First-principles data

Task: estimate the r2SCAN result for AgLaTi2O6 (space group R32).
Answer: mass density 6.25 g/cm³, energy above the convex hull of competing phases 46 meV per atom and atomization energy per atom 6.30 eV/atom

Q: What does a learned potential, which relaxed it where DFT didn't give for KLa2V3O9 (space group P-3m1)?
A: The relaxed volume (MLIP only) is 11.34 Å3/atom, the E_form (relaxed and evaluated with an ML potential) is -3.010 eV/atom and the energy relative to competing phases after MLIP-only relaxation is 20 meV per atom.

Q: What does r2SCAN+rVV10 give for LiYTe2 (space group I41/amd)?
A: The V/N is 29 Å3/atom.

Task: estimate the r2SCAN+rVV10 result for CoO(OH) (space group Pna21) (no spin).
Answer: E_f -1.3 eV/atom

Task: estimate the PBE result for CH3B3O3 (space group I212121).
Answer: calculated direct band gap 5.38 eV

Q: What does r2SCAN give for Gd2IrTl2 (space group Pn-3m)?
A: The V/N is 28 Å3/atom.

Task: estimate the r2SCAN+rVV10 result for Rb2CeBr6 (space group Fm-3m).
Answer: calculated bandgap energy 1.4 eV

Task: estimate the r2SCAN+rVV10 result for BaCuHSe (space group P4/nmm).
Answer: mass density 5.85 g/cm³, energy above the convex hull of competing phases 259 meV per atom and atomization energy per atom 3.79 eV/atom